Calculated properties

formula  space group  case  functional  remark  result
NbCoTe2  P3m1  neutral Co vacancy, 36-atom cell  r²SCAN+rVV10  -  net spin moment of the cell 1 μB; largest spin moment on one atom 0.127 μB
Si5GeSn4  C2  Ga substituting for Si (site 5 of 5), 1 in 15  HSE06 hybrid DFT  -  substitution energy 0.09 eV
Sr2LaTe3  P-3m1  -  PET-MAD-S 1.6 (machine-learned potential)  -  elastic constant C44 29.30 GPa; Poisson's ratio (Hill average) 0.308; longitudinal speed of sound in a polycrystal 3.368 km/s; transverse speed of sound in a polycrystal 1.775 km/s; elastic Debye temperature 178.5 K
Ca2RhPd3Ge4  P-4m2  -  vdW-DF3-opt1  -  bulk modulus 110 GPa
CoGaGe  Pnma  -  r2SCAN meta-GGA  -  lattice constant a 7.773 Å; lattice constant b 3.971 Å; lattice constant c 5.581 Å
MgO4V2  P3m1  Sn substituting for vanadium (Sn(V)) (site 6 of 6), 1 in 12  r²SCAN+rVV10  -  density of states within about 0.4 eV of the Fermi level 0.385 states/eV per atom; spin polarisation near the Fermi level 98.02 %; net spin moment of the cell 21 μB; largest spin moment on one atom 1.625 μB
CoIr4  C2/m  -  PBEsol+DMFT  -  largest lasting moment of a d shell in the paramagnet 0.581 μB; largest instantaneous moment of a d shell 1.594 μB
Ba2MgSr8  C2/m  -  DFT (PBEsol)  -  volume 49.5 Å³ per atom
InMgZr2  P4/mmm  Ga substituting for In (GaIn), 1 in 8  DFT-LDA  -  density of states within about 0.4 eV of the Fermi level 0.827 states/eV per atom
AlGa3NP3  P3m1  neutral Ga self-interstitial (Ga(i)), 32-atom cell, from the pure elements  BEEF-vdW  doubtful: it includes the strain energy of another functional's geometry  formation energy 2.44 eV
Al4Mg5Zn4  P-1  neutral Al on the Zn site (AlZn), 26-atom cell  SOGGA  -  density of states within about 0.4 eV of the Fermi level 0.405 states/eV per atom
AsFeSe  P21/c  (010) face, 14.5 Å film  HISS  doubtful: it includes the strain energy of another functional's geometry  surface energy 1.11 J/m²
Hf3S2SeTe3  P31m  sheet, 3 layers  optB88-vdW  -  cleavage energy 0.40 J/m²
C3Si2  Cm  neutral C monovacancy (VC) (site 2 of 6), 50-atom cell, Si-rich  r2SCAN meta-GGA  -  formation energy 3.73 eV
Mo2Nb3TaW6  Immm  -  PET-OMat-S (machine-learned potential)  -  transverse speed of sound in a polycrystal 2.510 km/s; elastic Debye temperature 328.0 K
Ba3Rh2O7  I4/mmm  neutral O vacancy (site 2 of 3), 24-atom cell  HSEsol  -  net spin moment of the cell 4.011 μB; largest spin moment on one atom 1.097 μB